Crystal  Symmetry  Method  Remark  Mixing energy relative to WSnTe4 and WSnSe4 in the Imma structure [meV per atom]
SnWTe2Se2  P-1  PET-OMAD-S (machine-learned potential)  doubtful: the cell and its end members may not have kept one structure  5.94
SnWTeSe3  C2/m  PET-OMAD-S (machine-learned potential)  doubtful: the cell and its end members may not have kept one structure  3.97